crystal; space group; system; method; remark; result
Ta3B2; P4/mbm; Te substituting for B, 1 in 12; r²SCAN+SOC; doubtful: it includes the strain energy of another functional's geometry; substitution energy 4.99 eV
tin silicide Sn3Si4; C2/m; neutral Sn self-interstitial (Sn_i), 42-atom host supercell; r2SCAN; doubtful: the cell, or its vacuum, may be too small for this result; maximum change in position of a host atom 1.036 Å
Sr2In3 intermetallic; Fdd2; (100) slab, t_film = 11.3 Å; PBEsol; -; surface formation energy 0.72 J m-2
BaSbAs2; C2/m; -; WC; -; average DOS within approximately ±0.4 eV of the Fermi level 0.177 states/eV per atom